L11 PdPt, [11$\bar{2}$0], [0001] shear strain component = +4.5%
functional: SevenNet-l3i5 (machine-learned potential)
total energy per atom referenced to zero strain: 4.326 meV atom⁻¹
τ: 1.988 GPa

YScN$_2$ (P4/mmm), [001], [110] shear strain component = +5.4%
functional: GGA-PBEsol
total energy per atom referenced to zero strain: 16.54 meV atom⁻¹
τ: 7.669 GPa

Bi2Te2S, sheet, +3.6% uniaxial strain along a shortest lattice vector, other dimensions held
functional: GGA-PBE
total energy per atom referenced to zero strain: 7.210 meV atom⁻¹
uniaxial membrane stress (negative in compression): 2.098 N/m

ordered Ba$_{0.5}$Sr$_{0.5}$F$_2$ (Pmn2$_1$), [010], [100] shear strain component = +1.2%
functional: PET-OMat-S (machine-learned potential)
total energy per atom referenced to zero strain: 0.200 meV atom⁻¹
τ: 0.306 GPa

dipotassium telluride (Fm$\bar{3}$m), +1% biaxial strain in (110), no Poisson relaxation
functional: MACE-MPA-0 (machine-learned potential)
total energy per atom referenced to zero strain: 0.980 meV atom⁻¹
average in-plane stress (tensile positive): 0.331 GPa

ordered Ge$_{0.5}$Si$_{0.5}$O$_2$ (I$\bar{4}$), [001] axis strained by +2%, remaining dimensions unchanged
functional: PET-OMat-S (machine-learned potential)
total energy per atom referenced to zero strain: 1.412 meV atom⁻¹
uniaxial stress σ (positive in tension): 1.454 GPa

A15 V$_3$Co, +0.8% isotropic strain within the (001) plane
functional: SevenNet-0 (machine-learned potential)
total energy per atom referenced to zero strain: 0.826 meV atom⁻¹
average in-plane stress (tensile positive): 1.292 GPa

Ba$_2$ZrPbO$_6$ (P4/mmm), +1.5% [001] uniaxial strain
functional: PET-OMAD-S+D3(BJ) (machine-learned potential)
total energy per atom referenced to zero strain: 2.375 meV atom⁻¹
uniaxial stress σ (positive in tension): 3.362 GPa